Simulation summary

SnSe(010) [Cmcm] on a rhombohedral Bi₂Te₂S(0001) substrate by r2SCAN+rVV10 → work of separation 0.317 J/m², shortest distance across 3.48 Å, interface dipole 0.0165 eV